Computed values

We ran DLPNO-CCSD(T)/CBS//B3LYP-D4 plus ωB97M-V/SMD solvation on H₃PO₄ + Ge(OH)(OGeOH) → P(O)(OH)₂(OGeOH) + Ge(OH)₂ (in water) (1 molar in pure water, molecules treated as undissociated, explicit solvent omitted) (remark: checked against only a few measurements) and found that its reaction free energy at 25 °C is -14.1 kJ mol⁻¹.

We ran ωB97M-V/SMD//B3LYP-D4 on the aq. reaction forming ZrF₂(OH)₂ plus Zr(OH)₄ from H₂O plus Zr(OH)₃(OZrF₂(OH)) (1 molar in pure water, molecules treated as undissociated, explicit solvent omitted) (remark: checked against only a few measurements) and found that its reaction free energy at 25 °C is 2.8 kJ mol⁻¹ and its electronic energy change of the reaction is 43.5 kJ mol⁻¹.

We ran ωB97M-V/SMD//B3LYP-D4 on the aq. reaction forming Si(OH)₄ plus SnF₃Cl from HCl plus SnF₃(OSi(OH)₃) (1 molar in pure water, molecules treated as undissociated, explicit solvent omitted) (remark: checked against only a few measurements) and found that its reaction free energy at 25 °C is -53.2 kJ mol⁻¹ and its electronic energy change of the reaction is -48.6 kJ mol⁻¹.

We ran PBE0-D3(BJ)/SMD//B3LYP-D4 on the aqueous reaction SiF3(N(CH3)2) + H2O → CH3(NHCH3) + SiF3(OH) (undissociated molecules at 1 mol/L in pure water, no explicit solvent) (remark: checked against only a few measurements) and found that its reaction free energy at 25 °C is -46.5 kJ mol⁻¹.

When the aq. reaction forming SiF₄ plus Ga(OH)₃(H₂O) from HF plus SiF₃(OGa(OH)₂(H₂O)) (1 molar in pure water, molecules treated as undissociated, explicit solvent omitted) is calculated with DLPNO-CCSD(T)/CBS//B3LYP-D4 plus ωB97M-V/SMD solvation (remark: checked against only a few measurements; the continuum hydrates HF too weakly), the reaction free energy at 25 °C is 6.3 kJ mol⁻¹.

When the aqueous process yielding Zr(OH)(OSiH₃)₂(OP(O)(OH)₂) + SiH₃(OH) from H₃PO₄ + Zr(OH)(OSiH₃)₃ (1 molar in pure water, molecules treated as undissociated, explicit solvent omitted) is calculated with r2SCAN-D4/SMD//B3LYP-D4 (remark: checked against only a few measurements), the reaction free energy at 25 °C is -0.1 kJ mol⁻¹.

We ran LC-ωPBE-D3(BJ)/SMD//B3LYP-D4 on SiF₃(CH₂NH₂) + H₂O → CH₃(NH₂) + SiF₃(OH) (in water) (1 molar in pure water, molecules treated as undissociated, explicit solvent omitted) (remark: checked against only a few measurements) and found that its reaction free energy at 25 °C is -99.3 kJ mol⁻¹.

We ran r2SCAN-D4/SMD//B3LYP-D4 on the aqueous reaction H10F2N4Si4 (SMILES F[Si]1(F)N[SiH2]N[SiH2]N[SiH2]N1) + H3PO4 → SiF2(OP(O)(OH)2)(NHSiH2NHSiH2NHSiH2NH2) (1 molar in pure water, molecules treated as undissociated, explicit solvent omitted) (remark: checked against only a few measurements) and found that its reaction free energy at 25 °C is -45.7 kJ mol⁻¹.

When the aqueous reaction H14F2Si10 (SMILES F[Si]1(F)[SiH]2[SiH2][SiH]3[SiH2][SiH]([SiH2]2)[SiH2][SiH]1[SiH2]3) + S(O)2(OH)(OOH) → H14F2OSi10 (SMILES F[Si]1(F)O[SiH]2[SiH2][SiH]3[SiH2][SiH]([SiH2]2)[SiH2][SiH]1[SiH2]3) + H2SO4 (1 molar in pure water, molecules treated as undissociated, explicit solvent omitted) is calculated with r2SCAN-D4/SMD//B3LYP-D4 (remark: checked against only a few measurements), the reaction free energy at 25 °C is -523.7 kJ mol⁻¹.

We ran PBE0-D3(BJ)/SMD//B3LYP-D4 on the aqueous reaction C6H16Si4 (SMILES C1[SiH]2C[SiH]3C[SiH]1C[SiH](C2)C3) + HF → C6H17FSi4 (SMILES C[SiH]1C[SiH]2C[SiH](F)C[SiH](C1)C2) (1 molar in pure water, molecules treated as undissociated, explicit solvent omitted) (remark: checked against only a few measurements; the continuum hydrates HF too weakly) and found that its reaction free energy at 25 °C is -89.2 kJ mol⁻¹.

We ran PBE0-D3(BJ)/SMD//B3LYP-D4 on HCl + Ge(OH)(SiH₃)₃ → H₂O + GeCl(SiH₃)₃ (in water) (1 molar in pure water, molecules treated as undissociated, explicit solvent omitted) (remark: checked against only a few measurements) and found that its reaction free energy at 25 °C is -66.0 kJ mol⁻¹.

We ran PBE0-D3(BJ)/SMD//B3LYP-D4 on the aqueous reaction H2O + H12OSi6 (SMILES O[SiH]1[SiH2][SiH2][SiH2][SiH2][SiH2]1) → SiH(OH)2(SiH2SiH2SiH2SiH2SiH3) (1 molar in pure water, molecules treated as undissociated, explicit solvent omitted) (remark: checked against only a few measurements) and found that its reaction free energy at 25 °C is -61.9 kJ mol⁻¹.